Simulation summary

tetragonal Y₂Zn₂In in P4/mbm, neutral Zn-on-In antisite defect (ZnIn), 30-atom supercell, elemental reference states by r2SCAN+SOC (remark: doubtful: it includes the strain energy of another functional's geometry) -> formation enthalpy 0.90 eV
TaWS2Se2 in P3m1, neutral Se vacancy (next to 3 Ta), 24-atom cell by r2SCAN+D3(BJ) -> average outward displacement of the defect's nearest neighbors 0.168 angstrom, maximum atomic displacement in the host lattice 0.404 angstrom
orthorhombic BaAuGa₂(0 0 1) in Cmcm, 3.6 Å thick film by r2SCAN+SOC -> density of states N(E) averaged over approximately EF ± 0.2 eV 1.055 states/eV per atom
tetragonal Cs₂HfBrCl₄I in I4mm by PBEsol -> atomic volume 33.9 Å³ per atom
Hg3STe2 in Cm, neutral Te-on-Hg antisite (next to 2 S and 2 Te), 36-atom cell by r2SCAN -> average outward displacement of the defect's nearest neighbors 0.072 angstrom, maximum atomic displacement in the host lattice 0.458 angstrom
tetragonal ordered Mg₀.₄Cd₀.₆Se₀.₄Te₀.₆ in I-4m2 by PBEsol -> hole effective mass (harmonic mean over directions) 0.271 m0, G_Hill 13.25 GPa, Hill Young's modulus EH 36.04 GPa, C11 65.77 GPa, C12 25.98 GPa
orthorhombic SrZn₃ in Pmmn by PBEsol -> heat of formation -0.19 eV atom⁻¹
monoclinic V₄Cr₅ in C2/m by r2SCAN -> atomic volume 12.0 Å³ per atom